DFT results

formula; symmetry; case; method; remark; result
NbP; #109; (001) plane strained biaxially by +2%; GGA-PBE; -; "energy relative to the unstrained cell 12.83 meV/atom; mean in-plane stress, positive in tension 6.664 GPa"
YAlO3; #155; (0001) plane strained biaxially by -2%; MACE-MPA-0 (machine-learned potential); -; "energy relative to the unstrained cell 10.13 meV/atom; mean in-plane stress, positive in tension -7.039 GPa"
WMoSe4; P-3m1; -1.5% uniaxial strain along [11-20]; PBE+D3(BJ); -; "energy relative to the unstrained cell 2.748 meV/atom; uniaxial stress, positive in tension -2.942 GPa"
wurtzite InN; #186; +2.4% axial strain in the [0001] direction; PBEsol+D3(BJ); -; "energy relative to the unstrained cell 4.688 meV/atom; uniaxial stress, positive in tension 4.348 GPa"
CoAuNi2Si4; #6; (001) plane strained biaxially by -3%; GGA-PBEsol; doubtful; energy relative to the unstrained cell 21.41 meV/atom
1T-HfS2; #164; (0001) plane strained biaxially by +2.4%, remaining dimensions unchanged; LDA; -; "energy relative to the unstrained cell 12.27 meV/atom; mean in-plane stress, positive in tension 3.936 GPa"
mohite (Cu2SnS3); -; (001) plane strained biaxially by -1%; PET-MAD-S 1.6 (machine-learned potential); -; "energy relative to the unstrained cell 1.743 meV/atom; mean in-plane stress, positive in tension -1.385 GPa"
TiTaW6; #47; (001) plane strained biaxially by +1.6%; PET-MAD-S 1.6 (machine-learned potential); -; "energy relative to the unstrained cell 8.595 meV/atom; mean in-plane stress, positive in tension 5.202 GPa"
HfTiGe2Si2; F222; -1.2% biaxial strain in the (001) plane; PET-OMAD-S (machine-learned potential); -; "energy relative to the unstrained cell 3.780 meV/atom; mean in-plane stress, positive in tension -3.277 GPa"
KMgAs; #129; (100) plane strained biaxially by +1.5%; PET-OMAD-S (machine-learned potential); -; "energy relative to the unstrained cell 2.234 meV/atom; mean in-plane stress, positive in tension 0.872 GPa"
ordered Sn0.0625Ge0.1875Si0.75; #8; (100) plane strained biaxially by +2.4%; PET-MAD-S 1.6 (machine-learned potential); -; "energy relative to the unstrained cell 11.32 meV/atom; mean in-plane stress, positive in tension 3.476 GPa"
In2AlN2As; #6; (010) plane strained biaxially by +0.8%; MACE-MPA-0 (machine-learned potential); -; "energy relative to the unstrained cell 1.019 meV/atom; mean in-plane stress, positive in tension 1.174 GPa"
HfNb3O8; #71; (001) plane strained biaxially by -1.6%; MACE-MPA-0 (machine-learned potential); -; "energy relative to the unstrained cell 9.607 meV/atom; mean in-plane stress, positive in tension -8.188 GPa"
ScGe2SbTe5; #156; (0001) plane strained biaxially by -2%; LDA; -; "energy relative to the unstrained cell 6.802 meV/atom; mean in-plane stress, positive in tension -2.008 GPa"
R8 Si; -; ε = +1% along [0001], all other strain components zero; SCC-DFTB (tight binding); -; "energy relative to the unstrained cell 0.853 meV/atom; uniaxial stress, positive in tension 1.470 GPa"
Sr2HfZrO6; #87; (001) plane strained biaxially by -1%; CHGNet 0.3.0 (machine-learned potential); -; "energy relative to the unstrained cell 2.090 meV/atom; mean in-plane stress, positive in tension -2.461 GPa"